Calculated properties

- PbRbAsO4 (space group Pnma): r2SCAN meta-GGA self-trapped hole (STH) binding energy 0.733 eV, self-trapped hole level depth 2.49 eV
- Li3CuMg8In4S16 (space group Cm): r2SCAN meta-GGA self-trapped hole (STH) binding energy 0.27 eV, self-trapped hole level depth 0.58 eV